Simulation summary

## antimony-doped Hf$_{0.5}$Zr$_{0.5}$O$_{2}$ in the polar Pca2_1 phase, Sb on 6.25% of cation sites with compensating V_O on 1.56% of O sites, zero pressure, single Hf$_{15}$Zr$_{15}$Sb$_{2}$O$_{63}$ SQS realization, uniform (no nucleation or domain walls) switching via Pbcm with through-plane O displacement past the cations
r2SCAN+rVV10 results
average displacement of the anions with respect to the cations: 0.710 Å
effective charge of an anion over its travel: -2.09 e

## wurtzite GaN with Gd on 33.3% of the cation sites, (0001) film at -3% biaxial strain, one quasi-random Ga32Gd16N48 cell, single domain
DFT (LDA) results
remark: not checked against measurements
C11: 221 GPa
C12: 125 GPa
C13: 127 GPa
C33: 276 GPa
C44: 36 GPa

## initially unpassivated ruthenium (0001) surface with bromine adsorbed to an areal density of 5.3 atoms/nm², reaction HBr(g) → Br(surface) + 1/2 H2(g), periodic surface cell, 0.76 nm² in area
RPBE//r2SCAN+rVV10 results
remark: r2SCAN+rVV10 missed its lab check
average ΔE of reaction over the coverage range from zero to the present coverage: -1.47 eV

## Ba-doped, O-deficient tetragonal ZrO$_{2}$ (P42/nmc) with Ba on 3.12% of cation sites and compensating vacancies on 1.56% of O sites, fully relaxed, single Zr$_{31}$BaO$_{63}$ SQS
DFT (r2SCAN) results
remark: the same calculation in r2SCAN+rVV10 missed its lab check; the cell is held, and may deform if free; linear only in small fields; functionals disagree widely
ε$_{r}$^S (static, mean): 71.4
lowest principal low-frequency permittivity at constant strain, electronic plus ionic: 21.4
intermediate principal static κ at fixed strain: 78.0
largest principal low-frequency dielectric constant, clamped (fixed strain): 114.6

## amorphous InGaZnO_x (In/Ga/Zn molar ratio 1/2/1), O atom (neighbours Ga at 1.82 Å (which has 3 O), Zn at 1.93 Å (4 O), In at 2.08 Å (5 O); 2.62 Å from the defect) at an O vacancy holding one H (charge +1; as H on metal; the missing O was bonded to 1 In and 2 Ga; nearest metals Ga at 1.8 Å, In at 1.9 Å, Ga at 2.2 Å, Ga at 3.6 Å and Ga at 3.7 Å)
LAK ΔSCF on r2SCAN geometries results
remark: not checked against measurements; a learned potential made the glass; includes a lasting rearrangement of the glass; without the cell's charged background, about 0.2 eV higher per unit of positive charge
O 1s XPS binding energy shift vs. the mean over O atoms in the defect-free film: -0.13 eV

## reaction Al(acac)(CH3)* → Al(CH3)* + acac* on Al-terminated RuAl(100), acac: acetylacetonate
rev-vdW-DF2 results
remark: this method puts whole depositions too far uphill
ΔE$_{r}$ (each adsorbed species calculated separately): 1.98 eV

## interstitial O$_{2}$ molecule in a-InGaZnO of composition In:Ga:Zn = 3:1:1, charge -2, as a peroxide ion, with O bonded to Ga at 1.88 Å, Ga at 2.17 Å, In at 2.48 Å, and O bonded to In at 2.23 Å, In at 2.26 Å
DFT (r2SCAN) results
remark: a learned potential made the glass
distance between the two bonded oxygen atoms: 1.460 Å
highest harmonic vibrational frequency of the defect atoms (host fixed): 909 1/cm
mean Bader charge on those oxygen atoms: -0.69 e

## amorphous InGaZnO$_{4}$ cooled from the melt at 3 K/ps, In atom (neighbours O at 2.15, 2.25, 2.26, 2.39 and 2.45 Å; nearest metal Ga at 3.10 Å; 1.84 Å from the defect) with the most spin in its sphere at an O vacancy (charge +1; the missing O was bonded to 3 In; nearest metals In at 1.8 Å, In at 2.3 Å, In at 2.4 Å, Ga at 2.9 Å and Ga at 3.5 Å)
LAK on r2SCAN geometries results
remark: not checked against measurements; a learned potential made the glass; it may ionize in a larger cell; the isotropic part lacks core polarization; this form is never the stable one in HSE06
¹¹⁵In isotropic hyperfine coupling constant: 4376 MHz
principal hyperfine parameter A$_{ii}$ of ¹¹⁵In (smallest in magnitude): 4312 MHz
intermediate-magnitude principal value of the ¹¹⁵In hyperfine tensor: 4315 MHz
largest-magnitude principal value of the ¹¹⁵In hyperfine tensor: 4501 MHz